Formula, Space group, Functional, Formation energy per atom [eV atom⁻¹]
C2H10CrN2O4, P212121, r2SCAN+U+rVV10, -0.7